Calculations on a neutral Si-on-Ge antisite defect (site 1 of 6) in SnSi₂Ge₃ in P1, #1 (24-atom supercell, referenced to the pure elements) with DFT-PBE (remark: doubtful) yield a defect formation energy of 0.12 eV.
Calculations on a sheet of SnPtS2Se2 in P2/m (1 layer) with HSE06@PBE yield an ionization potential of 6.56 eV.
Calculations on O substituting for N in wurtzite AlN in P63mc (1 in 18) with PW91 (remark: doubtful) yield a net spin moment of the cell of 0.480 μB and a largest spin moment on one atom of 0.045 μB.
With DFT-PBE, we obtain for Co₂NiSi₆(100) in I4/mmm, #139 (thickness t = 5.7 Å) a surface energy of 1.63 J/m².
Calculations on the (11-20) surface of NiCuAl in P3m1 (5.3 Å film) with DFT-PBEsol yield a calculated band gap of 0.00 eV.
Calculations on a sheet of scacchite (MnCl₂) (3L) with DFT-PBEsol (remark: not the ground state) yield a net moment of 1.67 μB per atom.
With DFT-PBEsol, we obtain for W₆C₅ in C2/m, #12 a lattice constant a of 5.264 Å, a lattice constant b of 9.119 Å, a lattice constant c of 5.242 Å, a density of 16.28 g/cm³, a mean distance to the nearest neighbour of 2.140 Å and a β of the conventional cell of 109.4 °.
Calculations on LaGd₃O₆ in Pm, #6 with DFT-PBE yield a lattice constant a of 6.012 Å, a lattice constant b of 3.781 Å and a lattice constant c of 6.605 Å.
With DFT-PBEsol, we obtain for a neutral O vacancy (next to 4 Mg and 2 Mn) in Mg3MnO4 in Pm-3m (32-atom cell) a mean outward shift of the defect site's first shell of neighbours of -0.014 Å and a largest shift of a host atom of 0.122 Å.
Calculations on delta-TiH₂(111) (thickness t = 10.2 Å) with PW91 yield a work function of 4.19 eV.
With HSE03, we obtain for a (11-20) film of BeSiP₂ (~11 Å thick, indexed on the ordered crystal's axes, outermost P replaced by As) an electron affinity of 4.85 eV.
Calculations on t-LaVO₄(110) (thickness t = 10.5 Å) with r²SCAN+rVV10 (remark: doubtful: it includes the strain energy of another functional's geometry) yield a surface energy of 0.90 J/m².
With MACE-MPA-0 (machine-learned potential), we obtain for CsCl-type VMn(110) (thickness t = 4.1 Å) a surface energy of 2.54 J/m².
Calculations on a C substitutional on N (site 2 of 8) in GeSi₂N₄ in Pm, #6 (substitution level 1/16) with DFT-PBEsol yield a lattice constant a of 7.829 Å, a lattice constant b of 2.972 Å, a lattice constant c of 7.869 Å, a mean distance from the doped site to its 3 nearest neighbours of 1.846 Å and a change in volume per atom of 1.328 %.
Calculations on a neutral missing W atom (next to 1 Mo, 1 Nb, 3 Ta and 9 W) in TaNbW₅Mo in R3m, #160 (32 atoms/cell) with DFT-r2SCAN yield a mean outward shift of the defect site's first shell of neighbours of -0.025 Å and a largest shift of a host atom of 0.088 Å.
With HSE06@PBE, we obtain for a sheet of BiSbI₆ in R3, #146 (3L) a calculated band gap of 2.78 eV.
With DFT-PBE, we obtain for an Al substitutional on Zn in CuZn in R-3m, #166 (substitution level 1/16) a density of states within about 0.4 eV of the Fermi level of 0.262 states/eV per atom.
Calculations on the (11-20) surface of 3R-CaSi2 in R-3m (7.6 Å film) with vdW-DF yield a density of states within about 0.2 eV of the Fermi level of 0.675 states/eV per atom.
Calculations on TlInS₂-II(11-20) (thickness t = 5.8 Å) with WC yield an ionization potential of 4.73 eV.
With DFT-PBE, we obtain for CdZn2Te2Se in P3m1 a volume of 29.6 Å³ per atom.
With PBE+D3(BJ), we obtain for a sheet of PdNb₂O₃S₃ in Cm, #8 (1 layer thick) a cleavage energy of 0.43 J/m².
With DFT-PBE, we obtain for a neutral missing O atom in CdSnMoO₆ in P312, #149 (27-atom supercell, referenced to the pure elements) a defect formation energy of 3.53 eV.
Calculations on HfZrN2 in P-6m2 with DFT-PBE (remark: doubtful: it includes the strain energy of another functional's geometry) yield an energy of formation of -1.71 eV per atom.
Calculations on YScN2 in P4/mmm with PET-OMat-S (machine-learned potential) yield a volume of 13.2 Å³ per atom.